When LaCO in C2/m is calculated with RS-DDH+SOC, the theoretical band gap is 5.02 eV.

When Ta3Ge2Si4 in C222 is calculated with PBEsol, the volume is 14.8 Å³ per atom.

We ran r2SCAN on AuPd in I41/amd (remark: doubtful) and found that its mean Fermi velocity is 3.647 10⁵ m/s.

We ran Stillinger-Weber (force field) on CdHg4Se3Te2 in Imm2 ((001) in-plane biaxial strain of +1.6%, no out-of-plane cell relaxation) and found that its energy relative to the unstrained cell is 4.892 meV/atom and its mean in-plane stress, positive in tension is 1.577 GPa.

When ZnScTlSSe3 in P1 is calculated with SevenNet-l3i5 (machine-learned potential), the shear modulus (Hill average) is 9.05 GPa, the Young's modulus (Hill average) is 23.80 GPa, the Poisson's ratio (Hill average) is 0.316, the longitudinal speed of sound in a polycrystal is 2.628 km/s, the transverse speed of sound in a polycrystal is 1.364 km/s and the elastic Debye temperature is 148.8 K.

We ran r2SCAN on InTaSe4 in P2/c and found that its density is 6.782 g/cm³, its mean distance to the nearest neighbour is 2.559 Å, its lattice constant a is 5.970 Å, its lattice constant b is 7.684 Å, its lattice constant c is 6.538 Å and its β of the conventional cell is 92.95 °.

We ran r²SCAN+D3(BJ) on InGaZnO4 in R3m and found that its static dielectric constant is 10.4.

When K2Cd2F4BrCl in I4mm is calculated with r2SCAN, the mean electron effective mass is 0.43 electron masses.

When Ag2MnSiS3Se in Cm is calculated with HLE16 (remark: doubtful), the mean electron effective mass is 3.93 electron masses.

We ran r2SCAN on Rh3In4 in R-3m and found that its lattice constant a is 4.503 Å, its lattice constant c is 21.89 Å, its density is 9.954 g/cm³ and its mean distance to the nearest neighbour is 2.723 Å.

We ran MACE-MPA-0 (machine-learned potential) on AlScZr2 in P4mm and found that its shear modulus (Hill average) is 34.79 GPa, its Young's modulus (Hill average) is 92.01 GPa, its elastic constant C11 is 143.2 GPa, its elastic constant C12 is 31.71 GPa, its elastic constant C13 is 81.07 GPa and its elastic constant C33 is 105.2 GPa.

We ran r2SCAN on Sc3AlN4 in R-3m (+1% biaxial strain in the (0001) plane) and found that its theoretical smallest direct gap is 1.959 eV.